Simulation summary

compound  space group  system  method  ionization potential (IP) [eV]
orthorhombic yttrium tungstate  -  (010) surface, terminated by 2 O over 2 O, W and 2 W, from the bulk band edges  DFT-r2SCAN  9.99
LaGeS₃  P2₁/c  (010) surface, terminated by half a plane of S over half a plane of S, La, Ge, S, S, Ge, La and 2 S, from the bulk band edges  DFT-r2SCAN  6.18